DFT results

monoclinic CdSbAs(130) surface (space group C2) | r2SCAN+rVV10 | E_surf: 0.57 J m-2
FeCo4Ga (space group P3m1), (01-12) surface | r²SCAN | E_surf: 2.13 J m-2
tetragonal LaAu3In4(101) surface (space group P4/mmm) | r²SCAN | E_surf: 0.86 J m-2
tetragonal Fe4Ni(001) surface (space group I4/m) | r²SCAN | E_surf: 2.55 J m-2